Calculated properties

formula, system, method, remark, "log10 of the net rate per site in s⁻¹ at 150 °C, ignoring competing reactions", "log10 of the net rate per site in s⁻¹ at 250 °C, ignoring competing reactions", "log10 of the net rate per site in s⁻¹ at 350 °C, ignoring competing reactions", "log10 of the net rate per site in s⁻¹ at 450 °C, ignoring competing reactions"
amorphous SiO2 surface with a Si-CH3 density of 4.1 nm⁻², "reaction Hf(MeCp)2Me(OMe) → Hf(MeCp)2(OMe)* + Me* (opening one of the surface's Si-O bonds; Hf(MeCp)2Me(OMe) = methoxo(methyl)bis(methylcyclopentadienyl)hafnium), at a gas pressure of 10 Pa, in a 1.45 nm² simulation cell", transition-state theory on r²SCAN+rVV10, this method missed its lab check on sticking probabilities; a lower path may exist; may include the release of crowding strain; one patch of a glass that a learned potential made; the slab may have a lower form, -20.7, -17.5, -15.3, -13.7